Si2N2O (space group Cmc21), Al on Si's site next to a vacancy of N, in its lowest form at each charge by hybrid DFT (HSE06) (remark: the pair may not be bound; not checked against measurements) => charge-state -2 relaxation volume, Fermi level pinned to the valence band edge 10.2 Å3, Ω_rel for q = -2 with E_F at the conduction-band minimum -8.3 Å3, biaxial strain coefficient of the formation energy ((001) plane, tensile strain positive) in charge state -2, Fermi energy at the valence-band maximum -297 meV/%, formation energy change per unit tensile strain under [100] uniaxial stress, q = -2, E_F at the valence band maximum -119 meV/%